Computed values

Al2S5SeZn3 (R3), neutral selenium-on-sulfur antisite (Se(S)) (site 1 of 3), 33-atom cell, μi = μi(pure element) by DFT-HSE06 (remark: doubtful: it includes the strain energy of another functional's geometry) -> formation enthalpy 0.36 eV
Fe5Ir (P4/mmm) by r²SCAN+rVV10 -> ΔEf -0.09 eV/atom
Br2ClCs3 (10-10) (P-3m1), 13.0 Å thick layer by DFT-HSE06 -> surface energy 0.24 J m-2
Pd3Ag (Pm-3m), (311) surface, 10.6 Å film by DFT-HSE06 -> DOS near EF (about ±0.2 eV) 0.679 states/eV per atom